Q: What does HSEsol give for a (010)-oriented monoclinic GaLa<sub>2</sub>Ni<sub>2</sub> surface (space group C2/c) (11.0 Å film)?
A: The density of states within about 0.2 eV of the Fermi level is 0.608 states/eV per atom.

Task: estimate the DFT-r2SCAN result for a (110)-oriented film of AgAuMg<sub>2</sub> (about 9 Å thick).
Answer: density of states within about 0.2 eV of the Fermi level 0.326 states/eV per atom

Task: estimate the DFT-r2SCAN result for rhombohedral Au<sub>6</sub>GeSr (space group R-3m).
Answer: density of states within about 0.2 eV of the Fermi level 0.317 states/eV per atom

Q: What does DFT-PBEsol give for the (110) surface of Ag4Al (space group I4/m) (13.5 Å film)?
A: The density of states within about 0.2 eV of the Fermi level is 0.316 states/eV per atom.

Task: estimate the DFT-HSE06 result for the (101) surface of CaCo2Sb2 (space group I4/mmm) (11.8 Å film).
Answer: density of states within about 0.2 eV of the Fermi level 0.190 states/eV per atom, spin polarisation near the Fermi level 61.32 % and largest spin moment on one atom 1.895 μB

Task: estimate the DFT-r2SCAN result for the (100) surface of MgTiNi (space group P4/nmm) (4.5 Å film).
Answer: density of states within about 0.2 eV of the Fermi level 1.135 states/eV per atom

Q: What does r²SCAN+rVV10 give for a (100)-oriented orthorhombic CoYb<sub>3</sub> surface (space group Pnma) (3.6 Å film)?
A: The density of states within about 0.2 eV of the Fermi level is 4.153 states/eV per atom, the spin polarisation near the Fermi level is -62.59 % and the largest spin moment on one atom is 1.445 μB.

Task: estimate the DFT-r2SCAN result for a (010)-oriented orthorhombic CuSnZr surface (space group Pnma) (4.3 Å film).
Answer: density of states within about 0.2 eV of the Fermi level 0.715 states/eV per atom

Task: estimate the vdW-DF-C09 result for the (101) surface of IrNiSn4 (space group P4/mmm) (14.5 Å film).
Answer: density of states within about 0.2 eV of the Fermi level 0.341 states/eV per atom

Q: What does AM05 give for Rb4PtAs2 (space group R-3m)?
A: The density of states within about 0.2 eV of the Fermi level is 0.981 states/eV per atom.

Q: What does DFT-HSE06 give for the (110) surface of Mg2Y3In (space group P4/mmm) (8.0 Å film)?
A: The density of states within about 0.2 eV of the Fermi level is 0.822 states/eV per atom.

Q: What does DFT (LDA) give for a (0001)-oriented rhombohedral Fe surface (space group R-3m) (3.9 Å film)?
A: The density of states within about 0.2 eV of the Fermi level is 1.969 states/eV per atom.